Calculated properties

When YPtAg (Cmcm) is calculated with DFT (PBEsol), the θ_D from the mean sound velocity is 231.6 K.

We ran DFT (PBEsol) on BaScAuTe3 (Cmcm) and found that its θ_D from the mean sound velocity is 179.5 K.

When RbNa2As (Pmmn) is calculated with PET-MAD-S 1.6 (machine-learned potential) (remark: doubtful: it relaxed to a cell whose proportions differ from the given one's by over 8%), the θ_D from the mean sound velocity is 188.9 K.

We ran DFT (PBEsol) on LaO3 (Cmcm) and found that its θ_D from the mean sound velocity is 344.6 K.

When Pb3Hg3SeS5 (Cm) is calculated with PET-OMAD-S (machine-learned potential), the θ_D from the mean sound velocity is 113.0 K.

We ran DFT (PBEsol) on ZrTiTe3 (P21/m) and found that its θ_D from the mean sound velocity is 245.1 K.

We ran SOGGA on NaLiCuAs (Ama2) and found that its θ_D from the mean sound velocity is 289.2 K.

We ran DFT (PBEsol) on Ca3SiS (Imma) and found that its θ_D from the mean sound velocity is 310.9 K.